Q: What does GGA-PBEsol give for monoclinic Sr2BaPbTe4 in P2/m?
A: The hole effective mass (harmonic mean over directions) is 0.516 mₑ, the polycrystalline shear modulus in the Voigt-Reuss-Hill approximation is 20.08 GPa, the Young's modulus (Voigt–Reuss–Hill average) is 50.90 GPa, the VRH Poisson's ratio is 0.268 and the speed of sound (longitudinal, polycrystalline) is 3.307 km/s.

Q: What does HSE give for Cu2CdSnSe3S in Cm?
A: The hole effective mass (harmonic mean over directions) is 0.417 mₑ and the formation energy referenced to the I-42m phases of Cu2CdSnSe4 and Cu2CdSnS4 is 2.590 meV/atom.

Q: What does r²SCAN give for tetragonal K2ZnSiTe4 in I-42m?
A: The hole effective mass (harmonic mean over directions) is 0.630 mₑ and the maximum zone-centre vibrational frequency of the computational cell is 352.6 cm⁻¹.

Q: What does BEEF-vdW give for monoclinic Cd2HgAsI3 in Pm?
A: The hole effective mass (harmonic mean over directions) is 0.560 mₑ.

Task: estimate the GGA-PBEsol result for orthorhombic BaSrCa2S4 in Cmmm.
Answer: hole effective mass (harmonic mean over directions) 0.499 mₑ, polycrystalline shear modulus in the Voigt-Reuss-Hill approximation 33.71 GPa, Young's modulus (Voigt–Reuss–Hill average) 83.80 GPa, maximum zone-centre vibrational frequency of the computational cell 273.7 cm⁻¹, formation energy referenced to the Cmmm phases of BaSr3S4 and BaCa3S4 32.90 meV/atom and VRH Poisson's ratio 0.243

Q: What does GGA-PBEsol give for orthorhombic AlAsO4 in Cmcm (remark: doubtful)?
A: The hole effective mass (harmonic mean over directions) is 2.619 mₑ.

Task: estimate the mTASK result for Ga4AlAs5 in I-4.
Answer: hole effective mass (harmonic mean over directions) 0.182 mₑ

Q: What does r2SCAN+SOC give for orthorhombic In3Ga3PAs5 in Pmm2?
A: The hole effective mass (harmonic mean over directions) is 0.068 mₑ.